Calculated properties

Within DFT-r2SCAN, CaSnO3 [R-3] is found to have a formation energy of -2.49 eV per atom.

Ba<sub>3</sub>Sb<sub>2</sub>P [P-62m] was studied in DFT-r2SCAN, where its formation energy equals -1.22 eV per atom.

Within DFT-r2SCAN, CsBa<sub>2</sub>Al<sub>2</sub>F<sub>11</sub> [I4/mmm] is found to have a formation energy of -3.97 eV per atom.

Within r²SCAN+rVV10, Li<sub>2</sub>Si<sub>2</sub>O<sub>5</sub> (LS2) [Ccc2] is found to have a formation energy of -2.86 eV per atom. Experiment gives it a formation enthalpy of -602.5 kcal/mol (298 K, crystalline, from the elements).

Within r²SCAN+rVV10, tetragonal Na3PS4 [P-421c] is found to have a formation energy of -1.07 eV per atom.

θ-aluminum(III) oxide was studied in r²SCAN+rVV10, where its formation energy equals -3.34 eV per atom. When Al2O3 (α, R-3c) is measured, the formation enthalpy is -1675.7 kJ/mol.

Sr<sub>2</sub>MgH<sub>6</sub> [P-3m1] was studied in DFT-r2SCAN, where its formation energy equals -0.54 eV per atom.

Within DFT-r2SCAN, NiAs-type titanium(II) selenide is found to have a formation energy of -1.25 eV per atom. Measurements on TiSe (phase not stated) find a formation enthalpy of -222 kJ/mol, or -1.15 eV/atom (298.15 K, provisional value, uncertainty 42 kJ/mol, phase homogeneity range uncertain, calorimetry).